## beta-Ga2O3 (C2/m), Ge on Ga's site next to interstitial O, charge 0, spin 1/2, on the Ga site with 4 O at a mean 1.84 Å, about C1 symmetry, nucleus: Ge with 5 O at 1.79 to 1.88 Å, part of the defect, 1.88 Å from the atom with the most spin
DD-PBE0 on HSE06 geometries results
remark: this charge is never the stable one
⁷³Ge quadrupolar coupling constant: -23.4 MHz
integrated spin magnetization in the atom's Voronoi volume: -0.002 electrons